First-principles data

[r2SCAN+D3(BJ)] SnZrSe2Te2 (space group P2/m, no. 10) (remark: without LO-TO splitting): highest Γ-point phonon frequency = 231 cm-1
[PET-OMat-S (machine-learned potential)] SnAg2GeTe4 (space group Fmm2, no. 42) (remark: without LO-TO splitting): highest Γ-point phonon frequency = 202 cm-1
[PET-MAD-S 1.6 (machine-learned potential)] InGeP (space group P63mc, no. 186) (remark: without LO-TO splitting): highest Γ-point phonon frequency = 316 cm-1
[MACE-MPA-0 (machine-learned potential)] indium bismuth sulfide InBiS2 (space group R-3m, no. 166) (remark: without LO-TO splitting): highest Γ-point phonon frequency = 322 cm-1
[r2SCAN+D3(BJ)] C4H2N2O4 (space group P21/c, no. 14) (remark: without LO-TO splitting): highest Γ-point phonon frequency = 3308 cm-1
[HSE06+D3(BJ)] C2Cl16Si6 (space group P-1, no. 2), 1.5 GPa (remark: without LO-TO splitting): highest Γ-point phonon frequency = 911 cm-1
[MACE-MPA-0+D3(BJ) (machine-learned potential)] C14H8ClNO2 (space group P212121), at 1.5 GPa (remark: doubtful: it relaxed to a cell whose proportions differ from the given one's by over 8%; without LO-TO splitting): highest Γ-point phonon frequency = 3173 cm-1
[PET-OMat-S (machine-learned potential)] cesium calcium lead telluride Cs2CaPb2Te4 (space group C2/m, no. 12) (remark: without LO-TO splitting): highest Γ-point phonon frequency = 162 cm-1
[LDA] intermetallic YSn2 (space group I41/amd, no. 141) (remark: without LO-TO splitting): highest Γ-point phonon frequency = 172 cm-1
[MACE-MPA-0 (machine-learned potential)] intermetallic RuNi8 (space group I4/mmm, no. 139) (remark: without LO-TO splitting): highest Γ-point phonon frequency = 244 cm-1
[MACE-MPA-0 (machine-learned potential)] Si2ZrGeO8 (space group I-42m, no. 121) (remark: without LO-TO splitting): highest Γ-point phonon frequency = 844 cm-1
[SevenNet-0 (machine-learned potential)] ordered SrTe0.25Se0.75 (space group P4/mmm, no. 123) (remark: without LO-TO splitting): highest Γ-point phonon frequency = 147 cm-1
[PBEsol] LiBrF6 (space group R-3m) (remark: without LO-TO splitting): highest Γ-point phonon frequency = 572 cm-1
[PET-OMAD-S (machine-learned potential)] Sn4Zn2Se5Te (space group P3m1, no. 156) (remark: without LO-TO splitting): highest Γ-point phonon frequency = 205 cm-1
[PET-OMat-S (machine-learned potential)] Al6BAs7 (space group R3m, no. 160) (remark: without LO-TO splitting): highest Γ-point phonon frequency = 612 cm-1
[HSE12s] beryllium nickel silicide BeNi2Si (space group P4/mmm, no. 123) (remark: without LO-TO splitting): highest Γ-point phonon frequency = 444 cm-1
[PBEsol] In7P3As3Sb (space group Imm2, no. 44) (remark: without LO-TO splitting): highest Γ-point phonon frequency = 306 cm-1
[PBEsol] intermetallic HfPd4In3 (space group R-3m, no. 166) (remark: without LO-TO splitting): highest Γ-point phonon frequency = 159 cm-1
[PBEsol] CrTiBr5 (space group Immm) (remark: without LO-TO splitting): highest Γ-point phonon frequency = 285 cm-1
[MACE-MPA-0 (machine-learned potential)] intermetallic SrPtIn6 (space group P4/mmm, no. 123) (remark: without LO-TO splitting): highest Γ-point phonon frequency = 173 cm-1
[PET-OMat-S (machine-learned potential)] FeRh4Si2 (space group R-3m) (remark: without LO-TO splitting): highest Γ-point phonon frequency = 310 cm-1
[PBEsol] mercury thallium aluminum chloride Hg2TlAlCl4 (space group Cm, no. 8) (remark: without LO-TO splitting): highest Γ-point phonon frequency = 490 cm-1
[PET-MAD-S 1.6 (machine-learned potential)] zirconium arsenide Zr5As4 (space group P63/mcm, no. 193) (remark: without LO-TO splitting): highest Γ-point phonon frequency = 288 cm-1
[PET-OMat-S (machine-learned potential)] Mg2Pb3SSe4 (space group R3m) (remark: without LO-TO splitting): highest Γ-point phonon frequency = 269 cm-1
[HSE03] CdAl2O4 (space group Imma) (remark: without LO-TO splitting): highest Γ-point phonon frequency = 737 cm-1
[SevenNet-l3i5 (machine-learned potential)] barium lanthanum titanium sulfide BaLaTi2S5 (space group P4/mmm, no. 123) (remark: without LO-TO splitting): highest Γ-point phonon frequency = 403 cm-1
[rVV10] Ge20H46N2O2Zn2 (space group P-1, no. 2) (remark: without LO-TO splitting): highest Γ-point phonon frequency = 2125 cm-1
[SevenNet-0+D3(BJ) (machine-learned potential)] Si2H2Cl4 (space group P21/c, no. 14), 3 GPa (remark: without LO-TO splitting): highest Γ-point phonon frequency = 2120 cm-1
[PBEsol] Rb3TeO3F3 (space group R3) (remark: without LO-TO splitting): highest Γ-point phonon frequency = 758 cm-1
[EAM (force field)] intermetallic Ni3Pd2Al (space group C2/m, no. 12) (remark: without LO-TO splitting): highest Γ-point phonon frequency = 288 cm-1
[PET-OMat-S (machine-learned potential)] intermetallic Nb3W6Mo2 (space group C2/m, no. 12) (remark: without LO-TO splitting): highest Γ-point phonon frequency = 250 cm-1
[MACE-MPA-0 (machine-learned potential)] Ir4Mn (space group R-3m) (remark: not the ground state; without LO-TO splitting): highest Γ-point phonon frequency = 225 cm-1